{"formula": "LaAuGa", "sg": "C2/m", "xc": "r2SCAN", "interband ε2 (3 eV)": 7.6, "interband ε2 (5 eV)": 8.0}
{"formula": "hexagonal ZrPdZn4", "sg": "No. 191", "xc": "r2SCAN", "interband ε2 (0.5 eV)": 64, "interband ε2 (0.75 eV)": 65, "interband ε2 (1 eV)": 38, "interband ε2 (1.25 eV)": 19, "interband ε2 (1.5 eV)": 14, "interband ε2 (2 eV)": 15}
{"formula": "tetragonal Ba2Pd4SnAs3", "sg": "No. 115", "xc": "r2SCAN", "interband ε2 (0.5 eV)": 79, "interband ε2 (0.75 eV)": 36, "interband ε2 (1 eV)": 22, "interband ε2 (1.25 eV)": 20, "interband ε2 (1.5 eV)": 14, "interband ε2 (2 eV)": 8.1}
{"formula": "Sc4InGeC2", "sg": "P-6m2", "xc": "r2SCAN", "interband ε2 (0.5 eV)": 9.1, "interband ε2 (0.75 eV)": 9.9, "interband ε2 (1 eV)": 17, "interband ε2 (1.25 eV)": 17, "interband ε2 (1.5 eV)": 20, "interband ε2 (2 eV)": 13}
{"formula": "hexagonal ZnTi4N3", "sg": "No. 194", "xc": "r2SCAN", "interband ε2 (3 eV)": 9.0, "interband ε2 (5 eV)": 8.7}
{"formula": "hexagonal RhAl6Si2", "sg": "No. 189", "xc": "r2SCAN", "interband ε2 (3 eV)": 26, "interband ε2 (5 eV)": 6.2}
{"formula": "Ni3Cu4Ge2", "sg": "P-62m", "xc": "r2SCAN", "interband ε2 (0.5 eV)": 107, "interband ε2 (0.75 eV)": 77, "interband ε2 (1 eV)": 45, "interband ε2 (1.25 eV)": 32, "interband ε2 (1.5 eV)": 24, "interband ε2 (2 eV)": 15}
{"formula": "Sc2ZnGa8", "sg": "P4/mmm", "xc": "r2SCAN", "interband ε2 (3 eV)": 17, "interband ε2 (5 eV)": 7.4}
{"formula": "monoclinic Au8Al2Ge", "sg": "No. 12", "xc": "r2SCAN", "interband ε2 (3 eV)": 8.2, "interband ε2 (5 eV)": 5.1}
{"formula": "Ti3Ni2Zn3", "sg": "P-62m", "xc": "r2SCAN", "interband ε2 (0.5 eV)": 84, "interband ε2 (0.75 eV)": 37, "interband ε2 (1 eV)": 29, "interband ε2 (1.25 eV)": 34, "interband ε2 (1.5 eV)": 32, "interband ε2 (2 eV)": 22}
{"formula": "tetragonal Ca2Pd4CuAs3", "sg": "No. 115", "xc": "r2SCAN", "interband ε2 (3 eV)": 7.4, "interband ε2 (5 eV)": 5.6}
{"formula": "Pd2ZrIn", "sg": "Fm-3m", "xc": "r2SCAN", "interband ε2 (0.5 eV)": 45, "interband ε2 (0.75 eV)": 50, "interband ε2 (1 eV)": 34, "interband ε2 (1.25 eV)": 18, "interband ε2 (1.5 eV)": 12, "interband ε2 (2 eV)": 9.7}